Relaxed structures from a DFT study of Ti on Si's site at the Si core of the 90° Shockley partial in SiC (F-43m)

They can include metastable forms and reference structures, such as a clean host or a free molecule. Learned potentials proposed many of the starting structures, and made any amorphous part.

The defect in the dipole's cell (C288Si287Ti, charge +2), relaxed in r2SCAN:
576
Lattice="15.0888 -15.1411 0.0158 16.9147 15.1411 -0.0209 0 0 12.3218" pbc="T T T"
Si 17.449 -12.277 0.013
C 12.055 -10.42 0.011
Si 13.835 -9.782 0.01
C 8.446 -7.885 0.018
C 13.825 -7.887 0.006
C 20.928 -5.377 0.004
Si 22.702 -4.782 0.02
Si 6.604 -4.698 0.014
C 22.755 -2.899 0.021
C 27.846 -2.919 0.006
C 6.443 -2.798 0.014
Si 2.867 -2.195 0.013
C 2.617 -0.305 0.03
Si 0.804 0.323 0.003
Si 6.016 0.426 0.02
C 27.268 2.155 0.005
Si 29.043 2.825 -0.006
C 12.846 4.749 -0.001
C 18.15 4.734 -0.002
C 23.549 4.682 0.028
Si 25.352 5.325 0.005
Si 14.625 5.373 -0.002
Si 19.951 5.355 0.003
C 9.339 7.239 -0.003
C 14.629 7.248 0.003
C 19.967 7.254 0.002
Si 11.103 7.853 0.017
Si 16.398 7.885 -0.002
Si 21.757 7.885 0.007
C 11.082 9.712 0.045
C 16.362 9.772 -0.005
C 21.733 9.791 -0.002
Si 12.828 10.354 0.004
Si 18.126 10.408 -0.007
C 18.029 12.298 -0.014
Si 14.47 12.906 -0.018
Si 23.545 2.755 0.064
Si 24.526 -2.323 0.169
C 25.058 -0.501 0.605
C 26.592 -0.495 1.316
C 13.052 -12.938 1.547
C 14.738 -10.408 1.549
C 20.024 -10.351 1.536
Si 16.502 -9.769 1.549
C 11.134 -7.895 1.549
C 16.492 -7.884 1.545
C 21.774 -7.874 1.539
Si 12.933 -7.264 1.548
Si 23.546 -7.288 1.549
Si 18.26 -7.246 1.544
C 12.973 -5.358 1.547
C 18.294 -5.366 1.541
Si 9.388 -4.706 1.531
Si 14.779 -4.737 1.543
Si 20.069 -4.749 1.543
C 20.153 -2.866 1.536
C 9.497 -2.797 1.548
C 14.887 -2.84 1.543
Si 11.338 -2.205 1.53
Si 16.705 -2.208 1.535
C 22.172 -0.381 1.486
C 11.618 -0.299 1.535
C 16.931 -0.319 1.52
Si 13.488 0.347 1.535
Si 18.765 0.313 1.494
Si 30.172 0.31 1.512
Si 8.412 0.54 1.492
C 3.253 2.238 1.537
C 13.624 2.221 1.532
C 18.956 2.2 1.524
C 8.407 2.341 1.514
Si 20.796 2.805 1.531
Si 4.961 2.933 1.527
Si 15.425 2.854 1.534
C 15.486 4.735 1.538
C 20.845 4.71 1.541
C 26.244 4.662 1.539
C 10.206 4.769 1.535
Si 6.687 5.419 1.513
Si 11.98 5.375 1.545
Si 17.274 5.369 1.538
C 17.288 7.258 1.539
C 22.668 7.251 1.55
Si 13.745 7.87 1.546
Si 19.071 7.891 1.54
C 13.712 9.745 1.547
C 19.041 9.788 1.536
Si 15.462 10.393 1.536
Si 20.819 10.431 1.538
C 15.37 12.278 1.524
Si 17.106 12.929 1.525
C 16.89 14.82 1.519
Si 14.81 -12.296 1.551
Si 11.132 -9.813 1.553
Si 7.546 -7.242 1.56
C 23.544 -5.444 1.557
C 7.557 -5.3 1.55
Si 25.293 -4.837 1.623
C 3.811 -2.807 1.568
Si 21.928 -2.27 1.551
Si 26.967 -2.33 1.554
Si 5.587 -2.144 1.574
C 5.329 -0.244 1.6
Si 3.456 0.357 1.563
Si 26.269 2.723 1.552
Si 10.186 2.926 1.551
Si 22.654 5.325 1.567
C 11.983 7.234 1.554
C 25.265 -2.996 1.713
C 24.384 2.106 1.655
Si 23.922 0.232 1.867
C 9.099 -0.299 2.984
C 29.28 -0.339 3.012
Si 21.342 0.27 3.015
Si 27.402 0.262 2.963
C 15.712 -12.926 3.091
Si 17.454 -12.279 3.097
C 12.052 -10.428 3.09
C 17.392 -10.398 3.089
Si 13.833 -9.787 3.088
Si 19.141 -9.747 3.087
C 8.444 -7.89 3.098
C 13.826 -7.891 3.086
C 19.13 -7.881 3.084
Si 10.243 -7.254 3.092
Si 15.609 -7.259 3.085
Si 20.893 -7.264 3.082
C 15.65 -5.368 3.081
C 20.905 -5.411 3.083
C 10.27 -5.332 3.089
Si 22.671 -4.842 3.09
Si 12.091 -4.72 3.088
Si 17.436 -4.735 3.08
Si 6.654 -4.65 3.096
C 22.679 -3.018 3.086
C 27.849 -2.905 3.101
C 12.184 -2.807 3.094
C 17.54 -2.847 3.075
C 6.653 -2.667 3.091
Si 2.858 -2.197 3.096
Si 8.608 -2.151 3.058
Si 14.032 -2.207 3.085
Si 19.331 -2.222 3.073
C 2.627 -0.303 3.09
C 14.251 -0.314 3.087
C 19.545 -0.334 3.051
Si 0.817 0.325 3.073
Si 16.096 0.327 3.069
Si 10.851 0.361 3.104
C 11.006 2.233 3.07
C 16.273 2.211 3.07
C 21.656 2.157 3.094
C 27.243 2.16 3.065
C 5.808 2.373 3.079
Si 18.085 2.842 3.068
Si 29.032 2.814 3.061
Si 12.787 2.861 3.082
Si 7.547 3 3.067
C 12.84 4.732 3.081
C 18.154 4.735 3.075
C 23.545 4.679 3.128
C 7.57 4.828 3.057
Si 25.352 5.32 3.087
Si 9.338 5.406 3.077
Si 14.617 5.365 3.081
Si 19.956 5.358 3.08
C 14.626 7.242 3.083
C 9.339 7.252 3.079
C 19.976 7.265 3.079
Si 11.107 7.849 3.101
Si 16.396 7.883 3.08
Si 21.772 7.901 3.085
C 11.092 9.698 3.127
C 16.36 9.769 3.076
C 21.765 9.831 3.076
Si 12.828 10.358 3.093
Si 18.123 10.406 3.075
C 18.023 12.296 3.068
Si 14.465 12.915 3.056
Si 5.99 0.532 3.195
Si 23.533 2.755 3.185
Si 24.36 -2.347 3.265
C 23.846 -0.513 3.729
Si 8.111 0.524 4.319
C 22.306 -0.501 4.401
C 26.735 -0.382 4.548
C 13.038 -12.942 4.623
Si 14.804 -12.302 4.63
C 14.734 -10.412 4.63
C 20.024 -10.353 4.637
Si 11.151 -9.792 4.632
Si 16.499 -9.773 4.63
C 11.146 -7.885 4.629
C 16.49 -7.887 4.626
C 21.775 -7.868 4.625
Si 12.939 -7.258 4.625
Si 23.546 -7.277 4.637
Si 7.545 -7.241 4.638
Si 18.257 -7.25 4.624
C 12.979 -5.358 4.621
C 18.29 -5.373 4.621
C 23.546 -5.427 4.642
C 7.553 -5.304 4.636
Si 20.063 -4.762 4.621
Si 9.371 -4.686 4.633
Si 14.783 -4.735 4.62
C 20.139 -2.89 4.617
C 3.813 -2.827 4.626
C 14.893 -2.842 4.616
C 9.41 -2.749 4.644
Si 21.911 -2.327 4.608
Si 26.961 -2.273 4.631
Si 5.581 -2.151 4.632
Si 11.305 -2.167 4.65
Si 16.705 -2.206 4.614
C 16.925 -0.318 4.606
Si 3.42 0.344 4.644
Si 13.431 0.34 4.643
Si 18.74 0.317 4.594
Si 30.152 0.307 4.571
C 3.249 2.234 4.626
C 13.63 2.219 4.616
C 18.943 2.206 4.611
C 8.426 2.33 4.568
Si 15.423 2.849 4.614
Si 20.775 2.82 4.618
Si 26.339 2.803 4.637
Si 4.961 2.926 4.635
Si 10.189 2.913 4.61
C 15.489 4.734 4.617
C 20.837 4.72 4.625
C 26.28 4.707 4.623
C 10.21 4.769 4.609
Si 22.647 5.338 4.648
Si 6.686 5.422 4.608
Si 11.982 5.376 4.626
Si 17.275 5.367 4.617
C 11.986 7.235 4.636
C 17.289 7.256 4.618
C 22.665 7.258 4.63
Si 13.748 7.869 4.626
Si 19.071 7.887 4.619
C 13.717 9.741 4.626
C 19.04 9.782 4.614
Si 15.463 10.396 4.615
Si 20.817 10.421 4.616
C 15.37 12.285 4.603
Si 17.108 12.931 4.604
C 16.892 14.823 4.586
Si 25.303 -4.824 4.682
C 25.28 -2.975 4.738
C 5.186 -0.275 4.675
C 11.572 -0.275 4.683
C 24.557 2.14 4.74
Si 24.989 0.258 4.953
C 7.813 -0.286 5.986
Si 21.515 0.261 6.043
Si 8.322 -2.151 6.108
Si 19.343 -2.218 6.148
C 14.295 -0.317 6.149
C 19.631 -0.336 6.095
C 29.363 -0.341 6.127
Si 16.096 0.325 6.142
Si 27.568 0.261 6.082
C 21.688 2.159 6.135
Si 7.574 2.95 6.122
C 7.573 4.799 6.135
Si 9.339 5.397 6.15
C 18.035 12.3 6.147
Si 14.47 12.906 6.143
C 15.708 -12.928 6.172
Si 17.45 -12.281 6.177
C 12.056 -10.422 6.173
C 17.392 -10.396 6.171
Si 13.836 -9.784 6.171
Si 19.139 -9.733 6.168
C 8.445 -7.884 6.179
C 13.827 -7.888 6.166
C 19.136 -7.863 6.165
Si 10.245 -7.253 6.167
Si 15.61 -7.257 6.165
Si 20.903 -7.243 6.164
C 15.651 -5.365 6.161
C 20.928 -5.375 6.166
C 10.28 -5.337 6.156
Si 22.702 -4.782 6.181
Si 6.602 -4.702 6.175
Si 12.098 -4.727 6.16
Si 17.437 -4.732 6.16
C 22.755 -2.899 6.182
C 27.846 -2.918 6.167
C 6.529 -2.805 6.172
C 12.205 -2.831 6.153
C 17.545 -2.843 6.154
Si 2.877 -2.197 6.175
Si 14.045 -2.204 6.154
C 2.63 -0.307 6.192
Si 0.812 0.323 6.165
Si 6.04 0.371 6.193
C 16.275 2.212 6.152
C 27.268 2.155 6.166
C 5.867 2.262 6.153
C 11.067 2.344 6.153
Si 18.081 2.845 6.151
Si 23.544 2.755 6.225
Si 29.043 2.824 6.155
Si 12.824 2.902 6.157
C 18.152 4.735 6.159
C 23.548 4.682 6.189
C 12.864 4.764 6.163
Si 25.352 5.326 6.166
Si 14.63 5.381 6.16
Si 19.951 5.355 6.164
C 9.339 7.245 6.157
C 14.636 7.255 6.164
C 19.967 7.254 6.162
Si 11.104 7.856 6.179
Si 16.402 7.889 6.159
Si 21.757 7.885 6.168
C 11.082 9.715 6.206
C 16.365 9.775 6.156
C 21.734 9.79 6.159
Si 12.829 10.356 6.165
Si 18.129 10.409 6.154
Si 24.526 -2.323 6.33
Si 10.912 0.5 6.291
C 25.058 -0.5 6.766
Si 8.81 0.515 7.338
C 26.592 -0.495 7.477
C 9.419 -2.732 7.607
C 22.171 -0.38 7.646
C 8.444 2.325 7.637
C 13.053 -12.939 7.708
Si 14.811 -12.297 7.713
C 14.738 -10.408 7.711
C 20.027 -10.361 7.696
Si 11.133 -9.814 7.713
Si 16.502 -9.769 7.71
C 11.136 -7.897 7.707
C 16.492 -7.884 7.706
C 21.774 -7.874 7.7
Si 12.934 -7.265 7.706
Si 23.545 -7.287 7.71
Si 7.547 -7.237 7.721
Si 18.26 -7.245 7.705
C 12.977 -5.362 7.701
C 18.294 -5.365 7.702
C 23.543 -5.443 7.718
C 7.555 -5.297 7.711
Si 9.374 -4.673 7.671
Si 14.781 -4.736 7.7
Si 20.069 -4.747 7.705
C 20.152 -2.865 7.697
C 3.829 -2.812 7.72
C 14.894 -2.841 7.695
Si 21.928 -2.27 7.712
Si 26.967 -2.33 7.715
Si 11.352 -2.163 7.676
Si 16.709 -2.205 7.691
Si 5.612 -2.148 7.735
C 11.763 -0.304 7.728
C 16.941 -0.317 7.675
Si 3.476 0.348 7.73
Si 13.509 0.329 7.701
Si 18.768 0.314 7.652
Si 30.175 0.31 7.673
C 3.257 2.231 7.698
C 13.646 2.218 7.695
C 18.959 2.202 7.685
Si 26.269 2.723 7.713
Si 20.796 2.806 7.692
Si 4.971 2.913 7.683
Si 15.428 2.853 7.695
Si 10.196 2.956 7.681
C 15.494 4.737 7.699
C 20.846 4.711 7.702
C 26.244 4.663 7.7
C 10.217 4.798 7.698
Si 22.655 5.327 7.728
Si 6.688 5.416 7.672
Si 11.989 5.387 7.701
Si 17.277 5.371 7.699
C 11.989 7.244 7.715
C 17.291 7.26 7.7
C 22.669 7.253 7.711
Si 13.749 7.876 7.705
Si 19.073 7.891 7.701
C 13.715 9.749 7.708
C 19.044 9.788 7.697
Si 15.464 10.396 7.696
Si 20.823 10.429 7.698
C 15.372 12.28 7.684
Si 17.109 12.929 7.684
C 16.896 14.821 7.68
Si 25.293 -4.836 7.785
C 5.34 -0.257 7.784
C 24.383 2.107 7.816
C 25.265 -2.995 7.875
Si 23.921 0.232 8.028
C 9.101 -0.272 9.074
Si 27.402 0.262 9.123
C 17.393 -10.399 9.25
Si 13.833 -9.787 9.249
Si 19.142 -9.749 9.242
C 13.826 -7.891 9.246
C 19.13 -7.882 9.243
Si 15.609 -7.258 9.245
Si 20.893 -7.266 9.242
Si 10.243 -7.249 9.242
C 15.65 -5.367 9.241
C 20.905 -5.412 9.245
C 10.271 -5.322 9.224
Si 12.097 -4.723 9.237
Si 17.436 -4.733 9.241
C 22.678 -3.018 9.248
C 12.203 -2.82 9.231
C 17.54 -2.845 9.236
Si 2.861 -2.199 9.248
Si 14.049 -2.205 9.234
Si 19.331 -2.22 9.235
Si 8.618 -2.111 9.181
C 14.315 -0.316 9.246
C 19.546 -0.332 9.213
C 29.281 -0.338 9.172
Si 0.822 0.324 9.235
Si 16.124 0.326 9.233
Si 21.343 0.271 9.177
Si 10.877 0.352 9.21
C 11.014 2.236 9.214
C 16.283 2.212 9.233
C 27.243 2.161 9.225
C 5.82 2.355 9.235
Si 18.09 2.844 9.23
Si 29.032 2.814 9.222
Si 12.791 2.861 9.223
Si 7.565 2.97 9.174
C 12.844 4.735 9.24
C 18.158 4.737 9.237
C 7.574 4.814 9.206
Si 25.353 5.322 9.248
Si 9.338 5.409 9.23
Si 14.62 5.367 9.237
Si 19.958 5.359 9.242
C 14.629 7.244 9.243
C 9.338 7.255 9.243
C 19.978 7.266 9.241
Si 16.397 7.884 9.24
Si 21.773 7.904 9.247
C 16.361 9.77 9.237
C 21.767 9.832 9.239
Si 18.124 10.406 9.234
C 18.025 12.296 9.224
Si 14.466 12.915 9.216
C 15.714 -12.927 9.252
Si 17.457 -12.281 9.255
C 12.052 -10.427 9.25
C 8.445 -7.886 9.258
Si 22.671 -4.842 9.251
Si 6.657 -4.642 9.257
C 27.85 -2.904 9.262
C 6.656 -2.666 9.263
C 2.634 -0.305 9.256
C 21.657 2.158 9.255
Si 23.534 2.756 9.346
C 23.546 4.681 9.289
Si 11.108 7.851 9.26
C 11.092 9.7 9.289
Si 12.828 10.359 9.254
Si 24.359 -2.347 9.427
Si 6.013 0.509 9.374
C 23.845 -0.513 9.89
Si 8.118 0.551 10.411
C 22.305 -0.5 10.563
C 9.5 -2.773 10.708
C 26.735 -0.382 10.708
Si 30.151 0.307 10.731
C 8.427 2.348 10.712
Si 10.176 2.915 10.73
C 16.89 14.823 10.745
C 13.038 -12.941 10.784
Si 14.804 -12.301 10.79
C 14.734 -10.411 10.79
C 20.025 -10.352 10.792
Si 11.151 -9.79 10.791
Si 16.499 -9.772 10.789
C 11.144 -7.881 10.784
C 16.489 -7.886 10.786
C 21.777 -7.874 10.784
Si 12.939 -7.258 10.785
Si 23.546 -7.278 10.798
Si 7.548 -7.239 10.8
Si 18.257 -7.249 10.783
C 12.979 -5.358 10.779
C 18.289 -5.372 10.782
C 23.546 -5.428 10.805
C 7.56 -5.296 10.797
Si 20.063 -4.762 10.782
Si 25.302 -4.825 10.843
Si 9.388 -4.692 10.776
Si 14.783 -4.736 10.781
C 20.138 -2.89 10.779
C 3.798 -2.825 10.78
C 14.894 -2.842 10.778
Si 21.91 -2.327 10.77
Si 26.961 -2.273 10.792
Si 11.343 -2.202 10.777
Si 16.708 -2.206 10.777
Si 5.561 -2.149 10.791
C 11.616 -0.302 10.785
C 16.937 -0.318 10.777
Si 3.419 0.346 10.813
Si 13.499 0.343 10.771
Si 18.747 0.318 10.76
C 3.252 2.234 10.786
C 13.628 2.22 10.774
C 18.946 2.207 10.775
Si 20.777 2.821 10.78
Si 26.339 2.803 10.798
Si 4.963 2.931 10.777
Si 15.429 2.853 10.771
C 15.488 4.735 10.778
C 20.839 4.721 10.787
C 26.28 4.708 10.783
C 10.213 4.767 10.767
Si 22.649 5.339 10.81
Si 6.691 5.413 10.757
Si 11.98 5.376 10.777
Si 17.276 5.367 10.777
C 11.985 7.234 10.796
C 17.288 7.256 10.779
C 22.667 7.26 10.792
Si 13.747 7.868 10.784
Si 19.071 7.887 10.78
C 13.717 9.739 10.787
C 19.039 9.782 10.775
Si 15.462 10.395 10.776
Si 20.815 10.423 10.775
C 15.37 12.284 10.763
Si 17.108 12.93 10.763
C 25.279 -2.975 10.899
C 5.193 -0.275 10.853
C 24.557 2.14 10.901
Si 24.989 0.258 11.114
C 7.903 -0.158 12.213
Si 21.516 0.261 12.207
Si 27.567 0.261 12.242
C 15.707 -12.926 12.332
C 17.392 -10.394 12.33
Si 19.14 -9.731 12.325
C 19.136 -7.863 12.324
Si 10.247 -7.257 12.327
Si 15.609 -7.256 12.327
Si 20.904 -7.245 12.323
C 15.649 -5.365 12.324
C 10.283 -5.341 12.316
Si 12.102 -4.734 12.321
Si 17.436 -4.733 12.322
C 12.208 -2.832 12.317
C 17.543 -2.844 12.318
Ti 8.37 -2.152 12.284
Si 14.047 -2.213 12.318
Si 19.342 -2.219 12.311
C 14.281 -0.317 12.318
C 19.633 -0.336 12.26
C 29.362 -0.342 12.287
Si 16.101 0.324 12.309
Si 11.117 0.497 12.314
C 16.27 2.211 12.315
C 21.689 2.159 12.297
C 5.854 2.29 12.313
C 11.009 2.295 12.306
Si 18.082 2.845 12.313
Si 12.82 2.895 12.312
Si 7.568 2.955 12.263
C 7.574 4.797 12.297
Si 9.339 5.391 12.306
